{"compound": "beta-SiC", "system": "Gd_Si, charge -1, no free-carrier scattering", "method": "r2SCAN + T-matrix and Boltzmann transport", "remark": "this method missed its lab check on dopants that give free carriers; the defect's scattering is probably a little low; rough, as it's largely extrapolated to long waves", "lattice thermal conductivity at 300 K (1e21 defects/cm³) [W/(m K)]": 48.2}